First-principles data

HSE06 predicts that S on O's site in α-quartz GeO2 (P3121) (net spin 0 μB at charge +2 and 1 μB at charge +1, in a metastable form at charge +2) (remark: the same atoms are lower as another defect; a lower electronic state was found; the carrier changes its orbital on the way; one vibration describes it poorly; such barriers missed their lab check, and real ones can be far lower) has a classical hole-capture energy barrier from the crossing of the configuration-coordinate curves, initial charge +1 of 0.49 eV and a Marcus barrier height for hole trapping at the defect with charge +1 of 0.23 eV.
r²SCAN predicts that a V_O-Hf_Ga pair in β-Ga2O3 (on the 6-fold O-coordinated Ga site (mean Ga–O 2.00 Å) and the 4-fold Ga-coordinated O site (mean O–Ga 2.01 Å), magnetic moment 1 μB in the +2 charge state and 0 μB in the +1 state, metastable configuration for charges +2 and +1) (remark: one charge is never the lowest (negative U); the pair isn't bound at some charges; such barriers missed their lab check, and real ones can be far lower) has an electron capture barrier Eb (classical, CCD, initial charge state q = +2) of 0.07 eV and a Marcus barrier height for electron trapping at the defect with charge +2 of 0.05 eV.
HISS gives a Hf_Si-C_Si pair in beta-Si3N4 (P6_3/m) (M_tot = 1 μ_B at q = -1, M_tot = 0 μ_B at q = -2) (remark: it has rearranged away from the named sites; the carrier changes its orbital on the way; one vibration describes it poorly; such barriers missed their lab check, and real ones can be far lower) an electron capture barrier Eb (classical, CCD, initial charge state q = -1) of 0.06 eV, a Marcus barrier height for electron trapping at the defect with charge -1 of 0.03 eV and a Marcus barrier height for hole trapping at the defect with charge -2 of 0.36 eV.
DD-r2SCAN predicts that F_i in c-In2O3 (M_tot = 1 μ_B at q = 0, M_tot = 0 μ_B at q = -1) (remark: one vibration describes it poorly; such barriers missed their lab check, and real ones can be far lower) has an electron capture barrier Eb (classical, CCD, initial charge state q = 0) of 0.01 eV.
r²SCAN gives Mg_Ti in anatase TiO2 (I4_1/amd) (M_tot = 1 μ_B at q = -1, M_tot = 0 μ_B at q = -2) (remark: one charge is never the lowest (negative U); such barriers missed their lab check, and real ones can be far lower) an electron capture barrier Eb (classical, CCD, initial charge state q = -1) of 0.20 eV.
HISS gives a H_i-V_Si pair in low quartz (SiO2) (spin moment 1 μB at q = 0, 0 μB at q = -1, metastable structure at q = 0 and -1) (remark: from an extrapolated curve; such barriers missed their lab check, and real ones can be far lower) a classical hole-capture energy barrier from the crossing of the configuration-coordinate curves, initial charge -1 of 0.61 eV.
r²SCAN predicts that Mn_Al in alpha-Al2O3 (M_tot = 4 μ_B at q = 0, M_tot = 5 μ_B at q = -1) (remark: from an extrapolated curve; such barriers missed their lab check, and real ones can be far lower) has a classical hole-capture energy barrier from the crossing of the configuration-coordinate curves, initial charge -1 of 0.68 eV.
DD-r2SCAN predicts that a Ti_Si-Ge_Si pair in 4H-SiC (P6_3mc) (Si(h) and Si(k) sites, total magnetization 0 μ_B (q = 0) and 1 μ_B (q = -1)) (remark: the pair isn't bound at some charges; such barriers missed their lab check, and real ones can be far lower) has an electron capture barrier Eb (classical, CCD, initial charge state q = 0) of 0.00 eV and a Marcus barrier height for electron trapping at the defect with charge 0 of 0.00 eV.
DD-r2SCAN predicts that a Si_Ga-Ca_Ga pair in hexagonal GaN (M_tot = 1 μ_B at q = +1, M_tot = 0 μ_B at q = 0) (remark: such barriers missed their lab check, and real ones can be far lower) has an electron capture barrier Eb (classical, CCD, initial charge state q = +1) of 2.31 eV.
HISS predicts that Ag_Mg in B1 MgO (M_tot = 1 μ_B at q = 0, M_tot = 0 μ_B at q = -1) (remark: such barriers missed their lab check, and real ones can be far lower) has an electron capture barrier Eb (classical, CCD, initial charge state q = 0) of 1.56 eV, a Marcus barrier height for electron trapping at the defect with charge 0 of 1.82 eV and a Marcus barrier height for hole trapping at the defect with charge -1 of 0.56 eV.
HISS gives a N_i-Ge_Si pair in diamond cubic Si (Fd-3m) (total magnetic moment 1 μB for q = 0 and 0 μB for q = -1, metastable configuration at q = -1) (remark: such barriers missed their lab check, and real ones can be far lower) an electron capture barrier Eb (classical, CCD, initial charge state q = 0) of 0.03 eV, a Marcus barrier height for electron trapping at the defect with charge 0 of 0.03 eV and a Marcus barrier height for hole trapping at the defect with charge -1 of 1.33 eV.
DD-r2SCAN predicts that a vacancy of O next to interstitial H in monoclinic HfO2 (P21/c) (on the O site with 3 Hf neighbours at a mean 2.08 Å, net spin 0 μB at charge +1 and 1 μB at charge 0) (remark: one charge is never the lowest (negative U); from an extrapolated curve; such barriers missed their lab check, and real ones can be far lower) has an electron capture barrier Eb (classical, CCD, initial charge state q = +1) of 0.00 eV and a Marcus barrier height for electron trapping at the defect with charge +1 of 0.01 eV.
HSE06 gives Au_Zr in monoclinic ZrO2 (P2_1/c) (M_tot = 0 μ_B at q = -1, M_tot = 1 μ_B at q = -2) (remark: such barriers missed their lab check, and real ones can be far lower) an electron capture barrier Eb (classical, CCD, initial charge state q = -1) of 0.09 eV and a Marcus barrier height for electron trapping at the defect with charge -1 of 0.08 eV.
r²SCAN predicts that Sn on Ga's site next to a vacancy of Ga in InGaZnO4 (P2/m) (with its cations ordered, net spin 1 μB at charge -1 and 0 μB at charge -2) (remark: one charge is never the lowest (negative U); such barriers missed their lab check, and real ones can be far lower) has an electron capture barrier Eb (classical, CCD, initial charge state q = -1) of 0.21 eV, a Marcus barrier height for electron trapping at the defect with charge -1 of 0.24 eV and a Marcus barrier height for hole trapping at the defect with charge -2 of 0.05 eV.
DD-r2SCAN predicts that a V_N-Si_Al pair in wurtzite AlN (total magnetic moment 1 μB for q = +3 and 0 μB for q = +2, metastable configuration at q = +3) (remark: one charge is never the lowest (negative U); the pair isn't bound at some charges; such barriers missed their lab check, and real ones can be far lower) has a classical hole-capture energy barrier from the crossing of the configuration-coordinate curves, initial charge +2 of 0.01 eV and a Marcus barrier height for hole trapping at the defect with charge +2 of 0.01 eV.
HISS gives a V_Zn-Ag_Zn pair in B4 ZnO (M_tot = 0 μ_B at q = -1, M_tot = 1 μ_B at q = -2) (remark: a lower electronic state was found; such barriers missed their lab check, and real ones can be far lower) an electron capture barrier Eb (classical, CCD, initial charge state q = -1) of 0.50 eV, a Marcus barrier height for electron trapping at the defect with charge -1 of 0.57 eV, a classical hole-capture energy barrier from the crossing of the configuration-coordinate curves, initial charge -2 of 0.17 eV and a Marcus barrier height for hole trapping at the defect with charge -2 of 0.11 eV.